First-principles data

InGa2As2Sb (space group P1) was studied in r2SCAN meta-GGA, where its bulk modulus equals 60 GPa.